BaPb3 (Pm-3m); LDA (remark: doubtful); D(E) averaged from about 0.2 eV below to about 0.2 eV above E_F: 0.279 states/eV per atom; average electron speed at the Fermi level: 4.848 10⁵ m/s
tetragonal Gd₃Co₂Zn (P4/mmm); r²SCAN; D(E) averaged from about 0.2 eV below to about 0.2 eV above E_F: 0.662 states/eV per atom; electron spin polarization in an energy window around E_F: 5.36 %; Voigt–Reuss–Hill shear modulus: 37.54 GPa; isotropic Young's modulus in the Voigt–Reuss–Hill (VRH) scheme: 94.73 GPa; C11: 118.7 GPa; C12: 30.29 GPa
cubic Ti₃Sn (Pm3̄m); WC; D(E) averaged from about 0.2 eV below to about 0.2 eV above E_F: 1.492 states/eV per atom
InB3P3As (Cm), at 6 GPa; r2SCAN+rVV10; D(E) averaged from about 0.2 eV below to about 0.2 eV above E_F: 0.039 states/eV per atom
Re4Fe2CoNi3 (P4mm); HISS; D(E) averaged from about 0.2 eV below to about 0.2 eV above E_F: 0.325 states/eV per atom; electron spin polarization in an energy window around E_F: 4.98 %; largest single-site spin moment (m_max): 3.064 Bohr magnetons
orthorhombic Sc₅AsO₄ (Immm); PBEsol; D(E) averaged from about 0.2 eV below to about 0.2 eV above E_F: 0.465 states/eV per atom; Voigt–Reuss–Hill shear modulus: 76.99 GPa; isotropic Young's modulus in the Voigt–Reuss–Hill (VRH) scheme: 196.5 GPa; ν_H: 0.276; longitudinal wave speed c_L in a polycrystal: 7.226 km s⁻¹; v_t (polycrystal): 4.019 km s⁻¹
V5S4 (I4/m), +0.5% uniaxial strain along [001]; r²SCAN; D(E) averaged from about 0.2 eV below to about 0.2 eV above E_F: 0.613 states/eV per atom; ΔE vs. the undeformed cell: 0.264 meV per atom; uniaxial tensile stress (negative in compression): 1.139 GPa
C15 ScCo₂, constrained to the UCo₂ lattice; PBEsol+SOC; D(E) averaged from about 0.2 eV below to about 0.2 eV above E_F: 1.284 states/eV per atom; largest single-site spin moment (m_max): 0.912 Bohr magnetons; maximum magnitude of the site-projected orbital moment: 0.060 Bohr magnetons